Simulation summary

AlIn2NSb2 (100) [I-4m2], 6.2 Å thick layer / PBEsol / surface energy 0.52 J/m2
KLaTi2O6 [I-42m], (100) surface, 10.9 Å film / HSE03 / theoretical smallest direct gap 3.668 eV
ZnHgSSe [P3m1] / r²SCAN / volume 24.4 Å³/atom
Mo2WNb (010) [Cmmm], 9.0 Å thick layer / PBE (remark: doubtful: it includes the strain energy of another functional's geometry) / surface energy 2.82 J/m2